First-principles data

pristine Ag(111) surface, reaction WCl5 → WCl4* + Cl* (dissociative adsorption), 1.15 nm² simulation cell by r2SCAN+rVV10 -> Bader charge on the reacting Ag atom in the transition state 0.15 e, Bader charge on the reacting W atom in the transition state 1.67 e, Bader charge on the reacting Cl atom in the transition state -0.56 e